{"formula": "diffusion of the interstitial F along the coincidence interface of tetragonal WSi2(110) with Ti-terminated TiN(111)", "case": "4:9 coincidence cell, rotation angle 0.2°, TiN strained by 1.2% and 0.4%", "xc": "RPBE", "remark": "the same calculation in r2SCAN missed its lab check; an idealized interface", "E_segr vs the same defect in bulk WSi2 (<0 = bound) [eV]": -4.10}